{"formula": "Nb-substituted 2H-MoS2 (P63/mmc, 3.12% of Mo replaced, N_Nb = 5.8×10²⁰ cm⁻³)", "case": "bulk layered host, neutral dopant superlattice, pristine r2SCAN+rVV10 lattice constants, dopant site symmetry -6m2", "xc": "r2SCAN+rVV10", "remark": "not checked against measurements", "avg. NN bond length at the Nb atom [Å]": 2.444, "deviation of the niobium position from the ideal site [Å]": 0.00, "average bond length of the replaced host atom before doping [Å]": 2.405}
{"formula": "monoclinic HfO2", "case": "Si–Sc complex (Si_Hf–Sc_Hf), charge -2, spin 1/2, about C1 symmetry, nucleus: O with 1 Si at 1.66 Å, 1 Hf at 2.07 Å and 1 Sc at 2.19 Å, 1.66 Å from the atom with the most spin", "xc": "hybrid DFT (HSE06)", "smallest-magnitude principal value of the ¹⁷O hyperfine tensor [MHz]": -40.6, "¹⁷O principal hyperfine coupling constant (middle by magnitude) [MHz]": -41.5, "¹⁷O HFC principal value Aii (greatest in magnitude) [MHz]": -69.1, "A_iso^core(¹⁷O) [MHz]": 6.65}
{"formula": "COOH/Ir(211) precovered with hfac at a density of 1.6 nm⁻²", "case": "1.82 nm² cell, hfac: hexafluoroacetylacetonate", "xc": "rev-vdW-DF2", "remark": "this method missed its lab check on clean surfaces; the clean surface's cell may differ in width", "adsorption energy difference from the bare surface (positive if weaker) [eV]": -0.15}
{"formula": "HfC", "sg": "Fm-3m", "case": "Os migration by the vacancy mechanism, on Hf's site, paired with a vacancy of Hf", "xc": "PBEsol on r2SCAN geometries", "remark": "not checked against measurements", "vacancy–solute binding energy, positive for attraction [eV]": 1.90}